Computed values

compound & space group & system & theory & result \\
\hline
SnGe & P$\bar{3}$m1, trigonal & +1.6% (0001) biaxial strain & WC+SOC & electronic density of states near the Fermi level (within about 0.2 eV) 0.222 states/eV per atom; ⟨v$_{F}$⟩ 3.874 10⁵ m/s \\
Mo2Rh3Ag3 & Amm2 & - & MVS & electronic density of states near the Fermi level (within about 0.2 eV) 0.931 states/eV per atom \\
Ru$_{2}$Nb & P6$_{3}$/mmc, hexagonal & using the MoRu$_{2}$ cell parameters & HSE06 hybrid DFT & electronic density of states near the Fermi level (within about 0.2 eV) 0.685 states/eV per atom \\
BiCu$_{3}$Mg$_{2}$ & R$\bar{3}$m, rhombohedral & - & GGA-PBEsol & electronic density of states near the Fermi level (within about 0.2 eV) 0.313 states/eV per atom; polycrystalline shear modulus in the Voigt-Reuss-Hill approximation 26.65 GPa; Young's modulus E in the Hill approximation 70.48 GPa; c$_{11}$ 135.7 GPa; c$_{12}$ 61.75 GPa; c$_{13}$ 51.89 GPa \\